RPBE gives a platinum substitutional on titanium in titanium mononitride (remark: not checked against measurements) a lowest principal elastic dipole moment (positive sign: defect expands the lattice) of 10.3 eV, a middle principal value of the elastic dipole tensor P_ij (positive = expands the crystal) of 10.3 eV and a largest principal value of the elastic dipole tensor (positive for lattice expansion) of 14.8 eV. DD-r2SCAN predicts that a gallium monovacancy in gallium(III) nitride (global-minimum configuration found for each charge state) (remark: the spin is unsure; not checked against measurements) has a P_min (q = 0), lowest principal value of the elastic dipole tensor P_ij (P > 0 for expansion) of 3.5 eV, a middle principal value of the elastic dipole tensor P_ij at q = 0 (positive = expands the crystal) of 3.5 eV and a largest eigenvalue of the defect force-dipole tensor at charge 0 (positive when the defect expands the lattice) of 3.6 eV.